PBEsol run on monoclinic LaNi2In2 (C2/m), (4 0 -1) surface, spin-unpolarized finished: specific surface energy = 1.03 J m⁻²
r2SCAN run on tetragonal ThPd3Au4 (P4mm), (0 0 1) surface finished: specific surface energy = 1.02 J m⁻²